Task: estimate the SevenNet-l3i5 (machine-learned potential) result for ordered Hf0.25Zr0.5Ti0.25N (I-4m2, tetragonal).
Answer: second-order elastic constant C44 100.8 GPa, Poisson's ratio (Voigt–Reuss–Hill average) 0.287, speed of sound (longitudinal, polycrystalline) 7.170 km/s, polycrystalline transverse sound velocity 3.916 km/s and elastic Debye temperature θ_D 575.5 K

Task: estimate the TASK result for Sc2AlN3 (I4/mmm) (+3% uniaxial strain along [001]).
Answer: average electron effective mass 0.27 m_e